Simulation summary

crystal  space group  case  functional  remark  result
B2 PdCu  Pm-3m  substitutional Al on the Pd site (Al(Pd)), 1-in-16 replacement  PBEsol  -  density of states within about 0.4 eV of the Fermi energy 0.599 states/eV per atom
Sr2Mg2SiGe  P4mm  neutral Sr vacancy (next to 4 Ge, 4 Mg and 1 Si), 24-atom cell  r2SCAN  -  density of states within about 0.4 eV of the Fermi energy 0.347 states/eV per atom
ScHfZr2Ti4  Amm2  -  TM  -  density of states within about 0.4 eV of the Fermi energy 1.134 states/eV per atom
tetragonal SrScPd2Al  I-4m2  neutral Pd vacancy defect (Vac(Pd)), 25-atom host supercell  PBEsol  -  density of states within about 0.4 eV of the Fermi energy 0.763 states/eV per atom
Hf6TiN7  R-3m  Zr substituting for Hf (site 1 of 3), 16.7% Zr  r2SCAN+SOC  -  density of states within about 0.4 eV of the Fermi energy 0.316 states/eV per atom
orthorhombic Hf2Zr4Si3  Amm2  -  HSE06  -  density of states within about 0.4 eV of the Fermi energy 0.428 states/eV per atom; polycrystalline shear modulus in the Voigt-Reuss-Hill approximation 90.36 GPa; Young's modulus E in the Hill approximation 223.1 GPa; largest normal-mode wavenumber at the simulation cell's Brillouin-zone center 421.9 1/cm; mixing enthalpy with respect to P-62m Hf2Si and P-62m Zr2Si -24.96 meV atom⁻¹; νH 0.234
monoclinic Mo2Ge3  C2/m  -  PBEsol  -  density of states within about 0.4 eV of the Fermi energy 0.574 states/eV per atom
cubic Ba4SrB3N6  Im-3m  substitutional Cs on the Ba site (Cs(Ba)), 1-in-8 replacement  OFR2  -  density of states within about 0.4 eV of the Fermi energy 0.405 states/eV per atom
tetragonal Ba2CuO2F2  I4/mmm  neutral Cu vacancy defect (Vac(Cu)), 35-atom host supercell  r2SCAN+SOC  -  density of states within about 0.4 eV of the Fermi energy 0.123 states/eV per atom
orthorhombic Ta2WMoS8  Imm2  -  LDA  -  density of states within about 0.4 eV of the Fermi energy 0.349 states/eV per atom
orthorhombic Sr2PbGe2  Cmmm  neutral Ge antisite on the Pb site (Ge(Pb)), 30-atom host supercell  r2SCAN  -  density of states within about 0.4 eV of the Fermi energy 0.351 states/eV per atom
tetragonal Y2Sc2CSb2  I4/mmm  neutral C vacancy defect (Vac(C)), 35-atom host supercell  PBEsol  -  density of states within about 0.4 eV of the Fermi energy 0.800 states/eV per atom
tetragonal Ba2Pt3AuGa4  P-4m2  -  HSEsol  -  density of states within about 0.4 eV of the Fermi energy 0.465 states/eV per atom
orthorhombic AuAg2  Fddd  substitutional Cu on the Ag site (Cu(Ag)) (next to 8 Ag and 4 Au), 1-in-16 replacement  r2SCAN+SOC  -  density of states within about 0.4 eV of the Fermi energy 0.280 states/eV per atom
β-Mn-type Mo3Al2C  -  substitutional Zn on the Al site (Zn(Al)), 1-in-16 replacement  HSE06  doubtful: the cells may differ in a second way, such as a distortion that only some of them made, so their differences needn't come from the stated change  density of states within about 0.4 eV of the Fermi energy 0.450 states/eV per atom
NbO  Pm-3m  Pb substituting for Nb, 1 in 12  PBEsol  -  density of states within about 0.4 eV of the Fermi energy 0.391 states/eV per atom
monoclinic Sc3Zr  C2/m  substitutional Ti on the Sc site (Ti(Sc)) (site 1 of 3), 1-in-24 replacement  r2SCAN  -  density of states within about 0.4 eV of the Fermi energy 1.469 states/eV per atom
orthorhombic Nb3SiC  Cmcm  -  MS2  -  density of states within about 0.4 eV of the Fermi energy 0.426 states/eV per atom
tetragonal FeCo2Al4  I4/mmm  neutral Co antisite on the Al site (Co(Al)), 28-atom host supercell  LDA  -  density of states within about 0.4 eV of the Fermi energy 0.639 states/eV per atom; spin polarization near the Fermi level -15.08 %; total magnetic moment per cell 2.325 μB; largest local spin magnetic moment μ_spin 1.472 μB
VAl12  Im-3  Ga substituting for Al, 1 in 24  LDA  -  density of states within about 0.4 eV of the Fermi energy 0.524 states/eV per atom
monoclinic Zr3Ti5Si8  Pm  substitutional Ag on the Ti site (Ag(Ti)) (site 5 of 5), doped with 20% silver  PBEsol  -  density of states within about 0.4 eV of the Fermi energy 0.524 states/eV per atom
Pt7PdGe2Si6  Pm  neutral Pt vacancy (site 2 of 7), 32-atom cell  PBEsol  -  density of states within about 0.4 eV of the Fermi energy 0.258 states/eV per atom
orthorhombic HfNbN2  Pbcm  -  r2SCAN  -  density of states within about 0.4 eV of the Fermi energy 0.297 states/eV per atom
orthorhombic NbMo5PtAg  Pmm2  substitutional In on the Ag site (In(Ag)), 1-in-4 replacement  r2SCAN+SOC  -  density of states within about 0.4 eV of the Fermi energy 0.932 states/eV per atom